[HSE06] tetragonal Pb2Sn2SSe3 [P4mm], (1 1 0) surface, 6.0-Å-thick slab: electron affinity = 2.87 eV
[rVV10] orthorhombic Cr2Se2ClI [Pmm2], isolated sheet, 1L nanosheet (remark: doubtful): harmonic mean of the directional hole effective masses = 0.310 mₑ
[LDA] trigonal Co2Ga2Sn [P-3m1], (0001) surface, 9.7-Å-thick slab (remark: doubtful: it includes the strain energy of another functional's geometry): surface energy per unit area = 1.68 J/m²
[r2SCAN] LiNi2Si, slab model of the (110) surface, approximately 10 Å thick, with Cd on the outermost Li sites: N(E) within ~0.2 eV of EF = 0.559 states/eV per atom
[LAK] SrS2O [Aea2]: me* = 0.96 mₑ
[PBEsol] CaBi2O4 [C2/m]: average distance d_avg from Bi to the 3 nearest atoms = 2.209 Å
[PBEsol] orthorhombic Sc2SbS [Pnma], (0 0 1) surface, 19.6-Å-thick slab: work function = 2.36 eV
[PBEsol] tetragonal RhPtGa4 [P4/mmm], Zn at the Ga position, 1/16 substitution: lattice parameter a = 4.126 Å, unit-cell edge length c = 5.945 Å, mean dopant–neighbour distance over the 10 closest atoms = 2.775 Å, per-atom volume change ΔV/V0 = -0.201 %
[HSE06] trigonal Na2LiCoH6 [P-3m1], (11-20) surface, 5.0-Å-thick slab: film thickness t from the outermost nuclear positions = 4.258 Å, minimum atomic pair distance r_min = 1.533 Å
[vdW-DF] monoclinic Sc2Fe2CSn2 [C2/m], (0 1 0) surface, 8.4-Å-thick slab: magnetization M = 0.57 μ_B/atom
[PET-OMat-S (machine-learned potential)] rhombohedral FeCo2Ni2 [R-3m], (0001) surface, 10.1-Å-thick slab: surface energy per unit area = 2.26 J/m²
[PET-OMat-S (machine-learned potential)] trigonal Hf2VC3 [P-3m1], (10-10) surface, 8.2-Å-thick slab: surface energy per unit area = 2.49 J/m²